BaZnO2(100) surface in Pna2_1, no. 33, 9.5 Å slab
functional: HISS
electron affinity χ: 0.67 eV

CdO(10-10) surface in P6_3/mmc, no. 194, 10.0 Å slab
functional: LDA
electron affinity χ: 5.29 eV

ordered LaP0.5As0.5(11-20) surface in R-3m, no. 166, 4.3 Å slab
functional: PBEsol
electron affinity χ: 2.54 eV

InGaPSb(010) surface in Cm, no. 8, 8.5 Å slab
functional: r2SCAN
electron affinity χ: 3.85 eV

La2CrO6(001) surface in C2/c, no. 15, 12.0 Å slab
functional: HSE06
electron affinity χ: 2.68 eV

ordered GaAs0.4Sb0.6(100) surface in I-4m2, no. 119, 4.2 Å slab
functional: GAM
electron affinity χ: 3.79 eV

TiSn4S5Se5, neutral Se vacancy (site 4 of 5) in a sheet, 30-atom cell
functional: r2SCAN
electron affinity χ: 5.55 eV

FrCuO(100) surface in Cmcm, no. 63, 15.2 Å slab
functional: MS0
electron affinity χ: 1.40 eV

Rb2HgGeSe4(001) surface in I-42m, no. 121, 6.9 Å slab
functional: r2SCAN
electron affinity χ: 5.12 eV

MgHg2SeTe2 in Cm, (010) surface, 6.8 Å film
functional: PBEsol+D3
electron affinity χ: 4.03 eV

SrN6 in Fddd, (010) surface, 5.7 Å film
functional: TPSS
electron affinity χ: 1.61 eV

CsCu2Cl2I(100) surface in P2_1/m, no. 11, 21.2 Å slab
functional: HSE06
electron affinity χ: 1.94 eV

BeGeSb2(110) surface in I-42d, no. 122, 10.3 Å slab
functional: r2SCAN
electron affinity χ: 4.67 eV

Mg2GeSe4 in I-42m, (101) surface, 15.7 Å film
functional: r2SCAN
electron affinity χ: 4.26 eV

LaTaO4 in I41/a, (001) surface, 8.6 Å film
functional: HSE06
electron affinity χ: 2.02 eV

CdTe(010) surface in Pbca, no. 61, 4.6 Å slab
functional: HISS+SOC
electron affinity χ: 3.12 eV
measured: CdTe (F-43m): electron affinity = 4.28 eV (p-type)

CdCN2(10-10) surface in R-3m, no. 166, 6.1 Å slab
functional: r2SCAN
electron affinity χ: 4.60 eV

BiSF, O on the S site in a sheet, dopant: O, 25%
functional: HSE06
remark: doubtful
electron affinity χ: 5.00 eV

InBi(11-20) surface in P6_3mc, no. 186, 4.7 Å slab
functional: PBEsol
electron affinity χ: 3.48 eV

KPrTe2(11-20) surface in R-3m, no. 166, 4.6 Å slab
functional: HSE06+SOC
remark: doubtful: this k-mesh is coarse for a metal
electron affinity χ: 2.71 eV

cubic Mg2Ge(111) surface, 14.7 Å slab
functional: PBEsol
electron affinity χ: 2.93 eV

α-Rb2Te(010) surface, 8.2 Å slab
functional: optB88-vdW
electron affinity χ: 2.29 eV
measured: Rb2Te (phase not stated): electron affinity = 0.5 eV

orthorhombic inverse perovskite Sr3SiO(100) surface, 7.1 Å slab
functional: HSE06
electron affinity χ: 1.60 eV

K2CaBr4, (100) surface slab, approximately 12 Å thick, indexed in the unit cell of the ordered structure
functional: r2SCAN
electron affinity χ: 1.36 eV